According to r²SCAN+rVV10, Y4Te7 (C2/m) has a formation energy per atom of -1.49 eV per atom.

According to r²SCAN, a (121) slab of InGaO2 (Ima2) has a surface energy γ of 0.57 J m⁻².

According to r²SCAN, Sc3Ag4 (I4/mmm) has a max. atomic moment of 0.35 Bohr magnetons, a Js of 0.00 T, a magnitude of the spin polarization at the Fermi level of 0.00 % and a magnetic energy difference ΔE = E_other − EFM (lowest-energy other order) of -6 meV per magnetic atom.

At the optB86b-vdW level, ZrTe4 (P4/mcc) shows a volumetric mass density of 6.48 g/cm^3, an E_compound − E_competing phases of 8 meV/atom and a DOS at EF of 0.28 per eV per atom.

At the HSE06 level, KPt4O8 (C2/m) shows a computed direct band gap of 2.14 eV, a volumetric mass density of 7.17 g/cm^3 and an E_compound − E_competing phases of 23 meV/atom.

According to revTPSS, Co3CuN (Pm-3m) has a V/N of 10.1 A^3/atom.

According to r²SCAN, a (123) slab of Cd2SiS4 (I-4) has a surface energy γ of 0.57 J m⁻².

At the r²SCANh level, ZnIn2SnO6 (Ibca) shows a high-frequency dielectric constant of 3.98, a lowest Γ-point optical vibrational wavenumber of 100 cm⁻¹ and an ω_max(Γ) with LO–TO splitting of 685 cm⁻¹.

According to r²SCAN, wurtz-stannite Ag2CdGeS4 (temperature: 300) has a largest eigenvalue of κ_lat (r2SCAN, phonon BTE, T = 300 K) of 0.89 W/m·K, a r2SCAN-BTE orientationally averaged lattice thermal conductivity at room temperature in the isotopically pure limit of 0.77 W/m·K, a four-phonon contribution to the total scattering rate of heat-carrying phonons at room temperature (BTE, r2SCAN) of 27.2 %, a thermal-conductivity-weighted median phonon mean free path at room temperature from r2SCAN BTE calculations of 28.6 nm, a κ_lat along the a axis at room temperature from the phonon Boltzmann equation in r2SCAN of 0.89 W/m·K and a b-axis lattice thermal conductivity at room temperature from the Boltzmann transport equation with r2SCAN of 0.62 W/m·K.

According to r²SCAN, Ti3Tl (I4/mmm) has a volumetric mass density of 7.85 g/cm^3, an E_compound − E_competing phases of 13 meV/atom, a cohesion energy of 4.09 eV per atom and a DOS at EF of 0.56 per eV per atom.

According to r²SCAN+rVV10, cubic PbTiO3 (Pm-3m) has a bulk modulus B of 198 GPa. Experimentally, PbTiO3 (tetragonal perovskite, P4mm) has a bulk modulus of 88 GPa (single crystal, Brillouin light scattering).

According to r²SCAN, for the best-conducting or the mean polarisation, Tb4PtGa12 (Im-3m) has an energy of the lowest-lying plasmon mode for the most conducting or the mean polarization of 14.52 eV.